Simulation summary

Compound & Space group & Case & Method & Remark & E_form [eV/atom] \\
\hline
hexagonal Zn₄Ga₂O₇ & P6₃/mmc, no. 194 & - & MACE-MPA-0 (machine-learned potential) & - & -1.7 \\
tetragonal TaRuCoAl & P4mm, no. 99 & - & r2SCAN meta-GGA & - & -0.5 \\
tetragonal BiAlO₃ & I4/mcm, no. 140 & - & DFT-LDA & doubtful: it includes the strain energy of another functional's geometry & -2.4 \\
Lu2GaP3 & P-6m2 & - & DFT-LDA & - & -0.9 \\
rhombohedral TiTaCSi & R3m, no. 160 & - & AM05 & doubtful: it includes the strain energy of another functional's geometry & -0.6 \\
orthorhombic osmium diboride & - & - & SCAN & doubtful: it includes the strain energy of another functional's geometry & -0.2 \\
trigonal ordered Sc₀.₅Al₀.₅N & P3m1, no. 156 & - & RPBE & - & -1.5 \\
Ni3Cd3Te4 & Pm & - & r2SCAN+rVV10 & doubtful: it includes the strain energy of another functional's geometry & -0.1 \\
tetragonal Ba₂TiTaO₆ & P4/mmm, no. 123 & - & DFT-LDA & doubtful: it includes the strain energy of another functional's geometry & -3.6 \\
KNaBr3 & R-3c & - & revPBE+D3(BJ) & doubtful: it includes the strain energy of another functional's geometry & -1.4 \\
monoclinic PtPdSi₂ & P2₁/m, no. 11 & - & DFT-LDA & doubtful: it includes the strain energy of another functional's geometry & -0.7 \\
ScBN2 & Amm2 & - & PET-OMAD-S (machine-learned potential) & doubtful: it includes the strain energy of another functional's geometry & -0.9 \\
trigonal W₅Te₈ & P3̄m1, no. 164 & - & DFT (PBEsol) & doubtful: it includes the strain energy of another functional's geometry & 0.4 \\
tetragonal ordered InAs₀.₅P₀.₅ & P4̄m2, no. 115 & - & WC & - & -0.2 \\
tetragonal Hf₂CS₂ & I4/mmm, no. 139 & - & DFT (PBE) & doubtful: it includes the strain energy of another functional's geometry & -0.9 \\
tetragonal Pb₂ZrSnO₆ & I4/m, no. 87 & - & DFT (PBEsol) & - & -2.0 \\
rhombohedral MgIn₂As₂ & R3̄m, no. 166 & - & PET-MAD-S 1.6 (machine-learned potential) & - & -0.4 \\
orthorhombic Cs₂Mn₃GeP₄ & C222, no. 21 & - & DFT (PBE) & - & -0.4 \\
tetragonal Rb₂VWO₆ & P4/mmm, no. 123 & - & PBE+U & - & -2.2 \\
rhombohedral ordered ScIn₀.₅Al₀.₅O₃ & R3, no. 146 & - & DFT (PBEsol) & - & -3.0 \\
orthorhombic Fe₃O₂F₄ & Pmn2₁, no. 31 & - & RPBE & not the ground state; doubtful: it includes the strain energy of another functional's geometry & -1.8 \\
rhombohedral Hf₄ZrCN₄ & R3m, no. 160 & - & DFT (PBE) & - & -1.6 \\
tetragonal ordered Cd₀.₈Zn₀.₂Se & I4̄m2, no. 119 & - & DFT (PBEsol) & - & -0.6 \\
orthorhombic Pb₂Hg₃S₄Se & Imm2, no. 44 & - & DFT (PBE) & - & -0.4 \\
tetragonal AsGa₂AlN₄ & P4̄m2, no. 115 & - & DFT (PBEsol) & doubtful & -0.3 \\
trigonal PbCdSe₂ & P3m1, no. 156 & - & PET-MAD-S 1.6+D3(BJ) (machine-learned potential) & - & -0.6 \\
orthorhombic ordered Hf₀.₂₅Zr₀.₅Ti₀.₂₅O₂ & C222, no. 21 & C222 order with 50% unlike pairs & SevenNet-0+D3(BJ) (machine-learned potential) & - & -3.3 \\
trigonal Bi₅AsSe₄Te₅ & P3m1, no. 156 & - & PBEsol+D3(BJ) & doubtful: it includes the strain energy of another functional's geometry & -0.2 \\
rhombohedral CoZnTe₂ & R3m, no. 160 & - & DFT (PBE) & doubtful: it includes the strain energy of another functional's geometry & 0.0 \\
monoclinic Hf₂TiVSe₈ & Pm, no. 6 & - & DFT (PBEsol) & doubtful: it includes the strain energy of another functional's geometry & -0.9 \\
cubic SrSnO3 & Pm-3m & - & PBEsol+D3(BJ) & - & -2.4 \\
monoclinic ordered Pd₂Ge₀.₅Si₀.₅ & C2/m, no. 12 & - & DFT (PBEsol) & - & -0.6 \\